Computed values

r2SCAN+rVV10 predicts that a free-standing ZrO₂ slab (parent phase: polar orthorhombic Pca21, orientation: (010), cation layers: 3) (bare slab, polar direction along c) (remark: not checked against measurements; it may have no barrier to the lower form; only metastable) has a diagonal component of the surface stress tensor along the 5.08 Å cell edge (tension positive) of -1.05 N/m, an in-plane surface stress normal to the 5.08 Å lattice vector (positive = tensile) of -0.50 N/m and an unsigned shear surface stress along the cell's 5.08 Å side of 0.45 N/m.